Crystal, Space group, Method, Volume [Å³/atom]
Pb4Pt3Sn5O24, #3, r2SCAN+rVV10, 12.3